HSEsol predicts that D022 Al3Ta [I4/mmm] has a density of states within about 0.4 eV of the Fermi level of 0.123 states/eV per atom.
r²SCAN gives a neutral Se vacancy defect (Vac_Se) (site 5 of 9) in Hf4SSe9Ta [P1] (30 atoms per supercell) a density of states within about 0.4 eV of the Fermi level of 0.211 states/eV per atom.
HSE gives Bi incorporated on the Hf sublattice (Bi_Hf) (15-fold site) in AlHf3N [Cmcm] (1 out of 18) a density of states within about 0.4 eV of the Fermi level of 0.386 states/eV per atom.
WC predicts that Pd incorporated on the Ni sublattice (Pd_Ni) (next to 12 Ni) in Al2Cu3Ni3 [P3m1] (16.7% Pd doping) has a density of states within about 0.4 eV of the Fermi level of 0.797 states/eV per atom, a spin polarisation near the Fermi level of -26.08 %, a net spin moment of the cell of 1.827 μB and a largest spin moment on one atom of 0.612 μB.
GGA-PBEsol predicts that Ta2CrFe2Ru [C2/m] has a density of states within about 0.4 eV of the Fermi level of 1.206 states/eV per atom, a spin polarisation near the Fermi level of -8.74 % and a largest spin moment on one atom of 0.737 μB.
MS-B86bl gives Al incorporated on the Ge sublattice (Al_Ge) (site 1 of 6) in ordered Sn0.125Ge0.75Si0.125 [R3m] (1 out of 24) a density of states within about 0.4 eV of the Fermi level of 0.126 states/eV per atom.
HSE gives a neutral Ge vacancy (4-fold site) in La2HfRh4Ge3 [P-4m2] (30-atom cell) a density of states within about 0.4 eV of the Fermi level of 0.367 states/eV per atom.
r2SCAN+rVV10 gives O incorporated on the B sublattice (O_B) in tau-boride Al3B6Co20 (1 out of 6) a density of states within about 0.4 eV of the Fermi level of 0.762 states/eV per atom, a spin polarisation near the Fermi level of -53.72 %, a net spin moment of the cell of 26.29 μB and a largest spin moment on one atom of 1.863 μB.
BEEF-vdW gives SrZn2 [P63/mmc] a density of states within about 0.4 eV of the Fermi level of 0.541 states/eV per atom.
r²SCAN gives In incorporated on the Ge sublattice (In_Ge) (site 1 of 3) in AlGe4La2Ni3 [C222] (1 out of 12) a density of states within about 0.4 eV of the Fermi level of 0.412 states/eV per atom.
r2SCAN+SOC predicts that W incorporated on the Hf sublattice (W_Hf) (site 3 of 3) in CHf6N6V [I4/mmm] (8.33% W doping) has a density of states within about 0.4 eV of the Fermi level of 0.385 states/eV per atom.
r2SCAN-L predicts that a neutral Sc vacancy defect (Vac_Sc) (site 3 of 3) in BiSc5Te4 [Immm] (30 atoms per supercell) has a density of states within about 0.4 eV of the Fermi level of 0.705 states/eV per atom.
r²SCAN gives a neutral Al interstitial in LuAuAl [P31m] (27-atom cell) a density of states within about 0.4 eV of the Fermi level of 0.313 states/eV per atom.
HLE17 predicts that a neutral Nb vacancy defect (Vac_Nb) (next to 3 Nb, 1 Se and 5 Te) in GaNb4Se2Te6 [Imm2] (26 atoms per supercell) has a density of states within about 0.4 eV of the Fermi level of 0.683 states/eV per atom.
r²SCAN predicts that Mo incorporated on the Si sublattice (Mo_Si) (12-fold site) in C49 Si2Ti [Cmcm] (5% Mo doping) has a density of states within about 0.4 eV of the Fermi level of 0.354 states/eV per atom.
HSE12s predicts that a neutral C vacancy defect (Vac_C) (next to 2 Ta and 4 Zr) in C5Ta2WZr2 [C2/m] (30 atoms per supercell) has a density of states within about 0.4 eV of the Fermi level of 0.262 states/eV per atom.
GGA-PBEsol predicts that Lu incorporated on the Hf sublattice (Lu_Hf) in ordered Hf0.5Ti0.5F3 [Fm-3m] (1 out of 4) has a density of states within about 0.4 eV of the Fermi level of 0.439 states/eV per atom, a spin polarisation near the Fermi level of 99.03 %, a net spin moment of the cell of 7 μB and a largest spin moment on one atom of 1.330 μB.
GGA-PBEsol gives P incorporated on the S sublattice (P_S) (site 1 of 2) in La4PtS2Se [P2/m] (1 out of 8) a density of states within about 0.4 eV of the Fermi level of 0.646 states/eV per atom.
HSE gives a neutral Pd vacancy (5-fold site) in La2Pd3Zn4Al [P-4m2] (30-atom cell) a density of states within about 0.4 eV of the Fermi level of 0.450 states/eV per atom.
rMS-RPBEl gives AlMoN2Ta2 [P21/m] a density of states within about 0.4 eV of the Fermi level of 0.370 states/eV per atom.
GAM gives Y incorporated on the Ca sublattice (Y_Ca) (6-fold site) in Ca3Cu2 [P4/mbm] (1 out of 18) a density of states within about 0.4 eV of the Fermi level of 0.709 states/eV per atom.
GGA-PBEsol predicts that Cu4NbV [C2/m] (remark: doubtful: it relaxed to a cell whose proportions differ from the given one's by over 8%) has a density of states within about 0.4 eV of the Fermi level of 0.726 states/eV per atom and an energy of mixing from NbCu2 and VCu2 in the Immm structure of 3.911 meV/atom.
r²SCAN predicts that N incorporated on the C sublattice (N_C) (site 2 of 2) in Al3C3Hf4Ti2 [C2/c] (1 out of 6) has a density of states within about 0.4 eV of the Fermi level of 0.334 states/eV per atom.
N12 gives Al2Fe8Si [C2/m] a density of states within about 0.4 eV of the Fermi level of 1.075 states/eV per atom, a spin polarisation near the Fermi level of 25.20 % and a largest spin moment on one atom of 1.949 μB.